Sc5Pd4Si6 (space group Immm) by r2SCAN => volume-normalised absorption cross-section of a small spherical particle in water over 400–700 nm 13 μm²/μm³, volume-normalised absorption cross-section of a small spherical particle in water over 700–1350 nm 4.7 μm²/μm³